{"compound": "reaction RuOF4(g) + 3 H2(g) → Ru(s) + H2O(g) + 4 HF(g)", "method": "r2SCAN+rVV10//rev-vdW-DF2", "remark": "this method missed its lab check, putting depositions too far uphill", "ΔE_elec of reaction [eV]": -4.87, "Gibbs free energy change at 200 °C for gaseous reactants and products each at 1 bar [eV]": -5.29, "Gibbs free energy change at 300 °C for gaseous reactants and products each at 1 bar [eV]": -5.47, "Gibbs free energy change at 400 °C for gaseous reactants and products each at 1 bar [eV]": -5.64}
{"compound": "reaction Co(CO)3(NO)(g) + 2 SiH4(g) → CoSi2(s) + 3 CO(g) + 4 H2(g) + NO(g)", "method": "RPBE//rev-vdW-DF2", "remark": "this method missed its lab check, putting depositions too far uphill", "ΔE_elec of reaction [eV]": 2.27, "Gibbs free energy change at 200 °C for gaseous reactants and products each at 1 bar [eV]": -0.95, "Gibbs free energy change at 300 °C for gaseous reactants and products each at 1 bar [eV]": -1.55, "Gibbs free energy change at 400 °C for gaseous reactants and products each at 1 bar [eV]": -2.15}
{"compound": "reaction Mo(N(CH3)2)4(g) + 3 Zn(C2H5)2(g) → Mo(s) + 3 Zn(g) + HN(CH3)2(g) + 15/2 C2H4(g) + 3 HCN(g) + 7 H2(g)", "method": "r2SCAN+rVV10//rev-vdW-DF2", "remark": "this method missed its lab check, putting depositions too far uphill", "ΔE_elec of reaction [eV]": 14.62, "Gibbs free energy change at 200 °C for gaseous reactants and products each at 1 bar [eV]": 1.50, "Gibbs free energy change at 300 °C for gaseous reactants and products each at 1 bar [eV]": -0.82, "Gibbs free energy change at 400 °C for gaseous reactants and products each at 1 bar [eV]": -3.14}
{"compound": "reaction Ti(N(CH3)2)3Cp(g) + 4 Al(CH3)3(g) + 9/2 H2(g) → Al3Ti(s) + AlCp(g) + 3 CH3NCH2(g) + 12 CH4(g)", "method": "rev-vdW-DF2", "remark": "this method missed its lab check, putting depositions too far uphill", "ΔE_elec of reaction [eV]": -2.97, "Gibbs free energy change at 200 °C for gaseous reactants and products each at 1 bar [eV]": -5.71, "Gibbs free energy change at 300 °C for gaseous reactants and products each at 1 bar [eV]": -6.37, "Gibbs free energy change at 400 °C for gaseous reactants and products each at 1 bar [eV]": -6.99}